First-principles data

formula; space group; case; method; remark; result
F incorporated interstitially at the interface of a commensurate heterostructure of tetragonal MoSi2(110) and N-terminated WC-type TaN(0001); -; areal solute density 1/0.71 nm⁻², commensurate 4:9 surface cells, θ = 0.1°, ε(TaN) = 2.8%, 2.5%; r²SCAN; "not checked against measurements; an idealized interface, with no sites tried inside the TaN; the fracture surfaces are metastable; the host has moments that may be an artifact"; free-surface segregation energy (interstitial, bulk MoSi2 reference, solute on the TaN fracture face, negative = binding) -8.24 eV
clean Pd(111) surface; -; "surface Pd atom (bonded to 9 Pd, and to Cl of the adsorbate; 0.1 Å above the adsorbate-free surface's top heavy atom; one of 3 alike) beside intact adsorbed HfCl4, 0.95 nm⁻² coverage"; r²SCAN+rVV10; -; "d_min(Pd–Pd) 2.74 Å; maximum Pd–Pd bond length 2.82 Å; Pd(surface)-Cl(adsorbate) bond distance 2.43 Å"
reaction MoO2(acac)2* → MoO2(acac)* + acac* on Mo(110) precovered with 4.6 H per nm²; -; 1.75 nm² cell, acac: acetylacetonate; rev-vdW-DF2; "this method missed its lab check on clean surfaces' barriers; the barrier may be too high, as the path starts above the reactants' lowest state; only an estimate, as no saddle converged; further bonds break past the saddle"; "saddle-point energy with respect to the gaseous reactant -4.91 eV; change in transition-state energy from the clean surface, with both energies relative to the gas 1.04 eV"
single B atom adsorbed on Ni(111); -; -; r²SCAN+rVV10; "this method missed its lab check on barriers; the program warned about an electronic state"; lowest-barrier direction's hop activation energy 0.234 eV
a-In-Zn-O (cation ratio In:Zn = 1:5); -; "O atom (bonded to 4 Zn; 3.57 Å from the defect) at an O vacancy holding one H (charge -1; as H on metal; the missing O was bonded to 4 Zn; nearest metals Zn at 1.7 Å, Zn at 1.8 Å, Zn at 1.9 Å, Zn at 2.1 Å and Zn at 3.2 Å)"; r²SCAN; "not checked against measurements; a learned potential made the glass; it may ionize in a larger cell; metals trap two of the electrons, and in HSE06 such forms are almost never as stable as charge +1; without the cell's charged background, about 0.2 eV higher per unit of positive charge; with the core hole its sign may differ"; "initial-state O 1s core-level binding energy shift relative to the O average in the defect-free film 0.12 eV; initial-state contribution to the O 1s binding energy shift, referenced to the same atom with no defect present -0.04 eV"
Zn2SnO4 (P4122) with 25% of the Sn sites occupied by Ce (3.1×10²¹ cm⁻³); -; neutral dopants in a periodic supercell, undoped r2SCAN lattice parameters, without SOC; HSE06 on r²SCAN geometries; "not checked against measurements; other states lie between the host-like edges"; theoretical HOMO–LUMO gap of the doped supercell over the sampled k-points 3.494 eV
bare monoclinic HfO2(001); -; Cl atom (bonded to Ti, and to 2 Hf of the surface) of intact adsorbed TiCl4, coverage 0.95 per nm²; r²SCAN on r²SCAN+rVV10 geometries; "the surface is metastable, as it has a lower form; at best metastable, as a reacted form is lower"; "net Bader charge of the chlorine atom in the ground state -0.66 e; Bader charge on Cl in the core-hole state, including the charge of the hole 0.01 e; change in adsorbate Bader electron population from the ground state to the core-hole state (overestimates electron transfer) 0.21"
amorphous form of Ga2O3; -; Ga atom (bonded to 5 O at 1.87 to 2.09 Å), quenched, defect-free, sample ID 5; r²SCAN; "such values missed their lab check; a learned potential made the glass"; "⁷¹Ga NMR quadrupolar coupling parameter C_Q -13.9 MHz; electric-field-gradient (EFG) asymmetry η 0.80"
SiH4 adsorbed on Si-terminated MnP-type RhSi(011) (axes b < a < c) precovered with 4.4 CH2CHCH2 per nm²; -; 1.58 nm² surface supercell; rev-vdW-DF2; this method missed its lab check on clean surfaces; surface binding energy of the adsorbate, Eb (negative if bound) -0.24 eV
ordered Hf0.5Zr0.5O2; Pc, no. 7; complex formed by oxygen-site carbon and hafnium-site scandium, polar orthorhombic phase, Hf and Zr in alternate (001) planes, charge +2, spin 1/2, on the O site with 1 Hf and 2 Zr at a mean 2.11 Å, about C1 symmetry, nucleus: O with 1 C at 1.36 Å, 1 Sc at 2.17 Å, 1 Hf at 2.21 Å and 1 Zr at 2.60 Å, 1.36 Å from the atom with the most spin; PBEsol on HSE06 geometries; -; "isotropic part of the ¹⁷O hyperfine tensor -5.14 MHz; ¹⁷O anisotropic hfi parameter (A∥ − a)/2 -18.4 MHz; eQV_zz/h at the ¹⁷O nucleus -6.74 MHz; atomic spin population (Voronoi partitioning) 0.112 electrons"
bilayer of WSiGeN4 (N-Si-N-W-N-Ge-N from the bottom) on WSi2N4 sliding from AbBcBbA BaAcAaB to AbBcBbA CbBaBbC stacking; -; stacking order: bottom → top, anions: uppercase, in-plane lattices: strained to match; DFT-LDA; "not checked against measurements; the LDA lacks long-range dispersion"; interlayer binding energy (in AbBcBbA BaAcAaB stacking) 13.26 meV/Å²
GaP (F-43m) with Sn on 6.25% of the Ga sites (1.5×10²¹ cm⁻³); -; periodic array of neutral dopants, at the undoped r2SCAN lattice, no spin-orbit coupling; r²SCAN; not checked against measurements; "VBM energy of the doped crystal relative to the pristine VBM, after alignment at the host cores -0.068 eV; valence-band-edge spectral weight after doping 99 %; VBM weight on Sn 1.5 %; doping-induced conduction band edge shift (aligned at the host cores) -0.138 eV; Bloch spectral weight of the CB edge 95 %; Sn share of the CB edge 10 %"
Si vacancy on Ru/Si-terminated Pnma Ru2Si(100); -; most stable termination, unreconstructed; RPBE; "not checked against measurements; its lowest form is Ru vacancy plus Ru on Si's site; a lower form of the defect may exist; may depend on the cell's size; uses lower magnetic states in which it wasn't relaxed; this ideal face wouldn't be stable in equilibrium"; 300 °C effective formation energy referred to the bulk crystal at stoichiometry 1.24 eV
one P atom on free-standing monolayer 1H-WSe2 with two Se vacancies, one in each face and as close as they can be; -; -; transition-state theory on RPBE-D3(0) on r²SCAN+rVV10 geometries; "not checked against measurements; bonds of the sheet break open; only between two bound sites, not for getting free; leaving the opening costs more; rough, by a factor of ten or more; no tunnelling"; "log10 of the jump frequency in s⁻¹ from the landing site over the through-membrane barrier at 25 °C -9.6; log10 of the jump frequency in s⁻¹ from the landing site over the through-membrane barrier at 400 °C 2.9"
an O vacancy near the interface of SiO2 on the polar faces of Al0.25Ga0.75N; -; 5.8 Å into the amorphous SiO2 from interface 2, the N face, (000-1), of Al0.25Ga0.75N against SiO2, at a site bonded to 2 Si, Fermi level at the VBM of Al0.25Ga0.75N, against O2 molecules; HISS; "one site in one model; a nearby site is lower; a lower state of another sort isn't counted; not converged with the cell's size; not checked against measurements"; E_form(q = +2) 2.21 eV
CdTe model cluster Cd(OH)(H2O)2-TeH at the second transition state of its cadmium–tellurium bond scission by HBr in aqueous medium; -; "3 further explicit waters, etchant at 1 mol/L, its parts already together, a path on which the metal first binds the new group; at this point: Cd-O forms and Cd-Te breaks"; B3LYP-D4/C-PCM; -; "cadmium–tellurium separation along the bond to the leaving group 3.818 Å; imaginary frequency (absolute value) 44 cm⁻¹; cadmium–oxygen separation along the forming bond 2.375 Å; angle between the incoming and leaving groups at the reaction center 68 degrees"
rutile SnO2; P4_2/mnm, no. 136; complex formed by oxygen-site nitrogen and tin-site zinc, charge 0, spin 1/2, about C1 symmetry, nucleus: N with 1 O at 1.34 Å and 2 Sn at 2.16 to 2.17 Å, part of the defect and with the most spin; HSE; -; "isotropic ¹⁴N hfcc 33.8 MHz; axial part b of the ¹⁴N hyperfine interaction (A∥ = a_iso + 2b) 35.8 MHz; atomic spin population (Voronoi partitioning) 0.688 electrons; atomic s spin population ρs (PAW sphere) 0.020 electrons; p-orbital spin population in the atom's PAW sphere 0.462 electrons"
H interstitial in 3:1:2 (In:Sn:Zn) amorphous In-Sn-Zn oxide; -; N = 145 atoms, sample 2, EF − E_CBM = 0, with respect to ½H2; r²SCAN; "a learned potential made the glass; not checked against measurements; includes a lasting rearrangement of the glass"; minimum E_form over sites (q = -1, hydroxyl next to 2 trapped electrons) 0.33 eV
lone sodium adatom on the graphene surface; -; -; r²SCAN+rVV10; -; "d_min(adatom–C) at the saddle point of the lowest-energy hopping path 2.54 Å; height above the topmost atom of the clean surface at the saddle point of the lowest-barrier hop 2.37 Å; Bader charge at the saddle point of the lowest-barrier hop 0.74 e; size of the adatom's Hirshfeld spin moment at the activated state of the easiest hop 0.21 Bohr magnetons"
the gas-phase dissociation NbF4(NHMe) → NbF4 + NHMe; -; -; CCSD(T)//ωB97X-D3(BJ); not checked against measurements; bond dissociation energy (BDE) at 0 K 3.43 eV
α-cristobalite SiO2(101) slab bearing 4.9 single silanols (≡Si-OH) per square nanometer of surface; -; band of the antisymmetric Mo-Cl stretch of Cl bonded to Mo (one mode per cell) at the reacting site before the step O-MoCl4* + BEt3 → O-MoEtCl3* + BEt2Cl (earlier: MoCl5 binds at O-H and loses Cl as HCl), 1.6 nm² supercell; r²SCAN+rVV10; "such values missed their lab check in r2SCAN+rVV10; less sure, as it couples to atoms that were held"; "harm. freq. 429 cm⁻¹; harmonic frequency ω of the deuterated analog (D for H) 435 cm⁻¹"
zinc-blende ZnS(110), with one H2S for each top Zn, a third of them split into SH and H; -; "band of the wag of SH2 bonded to Zn (the lower in wavenumber of 2 such; one mode per cell) at the reacting site before the step S-H* + MoO2Cl2 → S-MoO2Cl* + HCl, 1.2 nm² cell"; GGA-PBEsol; -; harm. freq. 563 cm⁻¹
aqueous equilibrium [Ce(H2O)8]³⁺ + CH3O3S⁻ ⇌ [Ce(CH3O3S)(H2O)8]²⁺; -; ligand, in any protonation state: methanesulfonate; ωB97M-V/SMD//B3LYP-D4 with no outer waters; "this method missed its lab check; the method's mean absolute error on like measurements is 9.3 log units"; "log K for binding at 25 °C 1.7; standard molar Gibbs energy of reaction at 25 °C -9.9 kJ mol⁻¹"
clean β-Si3N4(10-10) surface; -; "Cl atom (bonded to B, and to Si of the surface; one of 2 alike) of intact adsorbed BCl3, 0.76 nm⁻² coverage"; r²SCAN ΔSCF on r²SCAN+rVV10 geometries; "its lab check passed, but had no case like this; at best metastable, as a reacted form is lower; a bond of the surface opens"; Cl 2p3/2 binding energy (referenced to the vacuum level of the adsorbate-free surface, calibrated to one measured line) 207.05 eV
clean GaP(110); -; reaction Be (adatom) + Ga (top layer) → Be (top layer) + Ga (adatom) (an adatom's exchange into the top layer), 1.25 nm² cell; r²SCAN+rVV10; -; "zero-point vibrational energy correction to the barrier height 0.00 eV; change in zero-point energy on reaction 0.03 eV"
MoN; Pnma, no. 62; V_N–Br complex; r²SCAN+rVV10 on rescaled r²SCAN geometries; "not checked against measurements; the small cell strains the interstitial, raising its energy"; "log10 of the vacancy-to-host-atom ratio at which half of the bromine is trapped at 100 °C -56.5; log10 of the vacancy-to-host-atom ratio at which half of the bromine is trapped at 400 °C -31.3; log10 of the vacancy-to-host-atom ratio at which half of the bromine is trapped at 800 °C -19.6"
OH-terminated anatase TiO2(001) (4.7 terminal OH nm⁻²); -; "C atom (in C5H9N2, which has no bond to the surface; bonded to 3 H and N; one of 2 alike) of reacted 1,3-dimethylimidazol-2-ylidene (turned into C5H9N2 (with H from the slab, with no bond to the surface)), 0.78 nm⁻² coverage"; r²SCAN ΔSCF on r²SCAN+rVV10 geometries; "the real surface's full reconstruction is left out; other products may be lower"; C 1s binding energy (referenced to the vacuum level of the adsorbate-free surface, calibrated to one measured line) 292.46 eV
4H-SiC; P63mc; Ga on Si's site next to a vacancy of C, 4H polytype, charge -1, on the C site with 4 Si at 1.89 Å and the Si site with 4 C at 1.89 to 1.90 Å, atom: Si with 3 C at 1.88 to 1.97 Å, 1.9 Å from the defect; r²SCAN ΔSCF; "such values missed their lab check; the frozen core may make Si's shifts 10 to 20% too large"; "Si 2p XPS chemical shift vs. the equivalent site in the defect-free crystal -1.28 eV; Si 2p core-level binding energy shift relative to the average over Si sites in the perfect crystal -1.26 eV; initial-state contribution to the Si 2p core-level shift relative to the same site in the perfect crystal -0.66 eV; final-state relaxation contribution to the Si 2p BE shift from the perfect-lattice value at the same site -0.62 eV"
hexagonal BN; -; boron-site magnesium, at the measured lattice, charge +1, spin 1, about C3v symmetry, nucleus: B with 3 N at 1.44 to 1.45 Å, 3.82 Å from the atom with the most spin, mean of 3 alike; r²SCAN on HSE06 geometries; -; "boron-11 quadrupole coupling constant (QCC) 3.74 MHz; atomic spin population (Voronoi partitioning) -0.002 electrons"
polar o-phase (Pca21) Hf0.5Zr0.5O2(001) with RuAl(110) top and bottom contacts shorted together; -; 8-cation-plane ordered film, CsCl-type RuAl strained to the film lattice, abrupt single-domain model, cubic fluorite as the zero of polarization, 1/2 H added for every outermost cation at the top interface, P directed toward it; PBEsol on r²SCAN+rVV10 geometries; "not checked against measurements; includes any change in the interface's reconstruction"; H incorporation energy at the interface vs. the stoichiometric interface and H2 at 0 K (uncorrected) -0.65 eV per H added
3C-SiC (F-43m) with Cd on 3.12% of the C sites (1.5×10²¹ cm⁻³); -; periodic array of neutral dopants, at the undoped r2SCAN lattice, no spin-orbit coupling; HSE06 on r²SCAN geometries; not checked against measurements; "mean energy of the minority-spin Cd p level in the conduction band (above the valence band edge) 3.10 eV; bottom of the minority-spin Cd p level in the conduction band (above the valence band edge) 3.10 eV; top of the minority-spin Cd p level in the conduction band (above the valence band edge) 3.10 eV; filling of the minority-spin Cd p level in the conduction band 0.0 %; share on Cd of the minority-spin Cd p level in the conduction band 27 %"
bixbyite In2O3; Ia-3, no. 206; indium-site rhodium, charge +1, spin 1/2, on the In site with 6 O at a mean 2.18 Å, about Ci symmetry; HSE; -; "total spin population on the In atoms 0.01 electrons; total spin population on the O atoms 0.22 electrons; total spin population on the Rh atoms 0.77 electrons"